Task: estimate the harmonic transition-state theory on RPBE//rev-vdW-DF2 result for the reaction Ru(dmbd)(CO)3* → Ru(CH3C(CH)C(CH2)CH3)(CO)3* + H* on Ru(10-15) (dmbd: 2,3-dimethylbutadiene) (remark: it probably has a faster way to split).
Answer: decadic logarithm of the forward rate coefficient in s⁻¹ at 200 °C -0.3, decadic logarithm of the forward rate coefficient in s⁻¹ at 300 °C 2.1, decadic logarithm of the forward rate coefficient in s⁻¹ at 400 °C 3.9, lg(k_rev/s⁻¹) at 300 °C, site-normalised, unit coverages -13.9 and log10 of the reactive uptake coefficient per gas-surface collision at T = 300 °C -6.6